optB88-vdW gives WTa₃B₃ (R3m, No. 160) a density of states within about 0.2 eV of the Fermi level of 0.438 states/eV per atom.